With r2SCAN+rVV10, we obtain for a neutral Co-on-Sn antisite in La4CoSnBi (P21/m) (28-atom cell, from the pure elements) an E_form of 4.05 eV.
With DFT (PBEsol), we obtain for the (110) surface of MnPt2Al (P4/mmm) (4.0 Å film) (remark: not the ground state; doubtful) a spin polarization ratio near the Fermi energy of -18.73 %.
Calculations on TaMoCo4Pt2 (Amm2) with DFT (PBEsol) yield a density of states N(E) averaged over approximately E_F ± 0.4 eV of 0.863 states/eV per atom, a spin polarization ratio near the Fermi energy of -7.72 % and a maximum atom-resolved spin moment of 0.389 μ_B.
Calculations on a neutral Ru-site vacancy in TaRu3 (P63/mmc) (24-atom supercell) with DFT (PBEsol) yield a density of states N(E) averaged over approximately E_F ± 0.4 eV of 1.113 states/eV per atom.
Calculations on the (110) surface plane of Fr2Te3 (Cmc21) (6.9 Å slab) with r2SCAN+D4 yield a surface energy of 0.19 J/m^2.
Calculations on the (100) surface plane of Li2AcBS4 (I-42m) (12.6 Å slab) with MS0 yield an EA of 3.68 eV.
With DFT (r2SCAN), we obtain for a Ga substitutional on Cd in α-UCdO4 (1/4 substitution) an energy of substitution of -0.34 eV.
Calculations on the (010) surface plane of Sc4CN (C2/m) (6.5 Å slab) with r2SCAN+D3(BJ) yield a surface energy of 2.19 J/m^2.
Calculations on Zr substituting for Y in KYSiS4 (P21) (1 in 4) with TASK yield a total magnetic moment per cell of 1 μ_B and a maximum atom-resolved spin moment of 0.682 μ_B.
With DFT (PBEsol), we obtain for an Ir substitutional on Ge in Fe3Ge (Pm-3m) (1/8 substitution) a unit-cell parameter a of 3.590 Å, a doped-site bond distance d_avg, averaged over the 12 nearest neighbours of 2.556 Å and an atomic volume change ΔΩ/Ω_0 of 0.520 %.
Calculations on the (111) surface of PuGe3 (Pm-3m) (7.2 Å film) with SevenNet-0 (machine-learned potential) (remark: not the ground state) yield a surface energy of 0.66 J/m^2.
With hybrid DFT (HSE06), we obtain for the (110) surface of Zr4N (Cmce) (5.6 Å film) a vacuum work function of 3.33 eV.